Computed values

Calculations on hafnium titanium molybdenum oxide (HfTiMoO<sub>6</sub>) (space group #102) with r²SCAN+U yield a magnetic moment of 0.00 μB/atom. Calculations on Sr<sub>3</sub>CaCu intermetallic (space group #11) with DFT-r2SCAN yield a NN Cu–Cu separation of 2.48 Å, a nearest-neighbour bond length d(Sr–Cu) of 3.05 Å and a nearest-neighbour bond length d(Sr–Ca) of 3.88 Å. Calculations on Pd<sub>3</sub>Cu<sub>2</sub>Au<sub>3</sub> intermetallic (space group #71) with DFT-r2SCAN yield an incompressibility of 168 GPa. With DFT-r2SCAN, we obtain for BaCaZrSnO<sub>6</sub> (space group #216) a calculated E<sub>gap</sub> of 4.82 eV. Calculations on PbH2F6 (space group C2/c) with r²SCAN+rVV10 shifted to the HSE06 gap yield a refractive index n (λ → ∞) of 1.60, a high-frequency dielectric constant of 2.55, a refractive index at 589 nm of 1.62, a birefringence in the long-wavelength limit of 0.065, a double refraction for 589 nm light of 0.067 and an Abbe number (ν<sub>d</sub>) of 30. With r²SCAN+rVV10, we obtain for KSrVSe4 (space group P21/m) an energy separation between the two highest valence bands of 0.07 eV. With DFT-HSE06, we obtain for PaS<sub>4</sub>I (space group #11) a calculated E<sub>gap</sub> of 1.78 eV. Calculations on FrGa(SO4)2 (space group P-3) with DFT-r2SCAN yield an electron occupation of the 4s subshell per gallium atom of 0.5, an occupied Ga 4s band center relative to the valence band maximum of -8.52 eV, an electron occupation of the 4p subshell per gallium atom of 0.9, an occupied Ga 4p band center relative to the valence band maximum of -6.58 eV, an electron occupation of the 3p subshell per sulfur atom of 1.2 and an occupied S 3p band center relative to the valence band maximum of -6.03 eV.